First-principles data

Compound, Space group, Case, Method, Remark, Mode frequency (harmonic) [cm⁻¹]
InGaZnO4, "P2/m, No. 10", "native O interstitial (O_i), Ga and Zn ordered in rows, charge +1, C1 but nearly Cs symmetry, local vibrational mode: the only one, mainly a stretch of O-O", HSE06 at r2SCAN's lattice, "its lab check passed, but had no case like this", 1318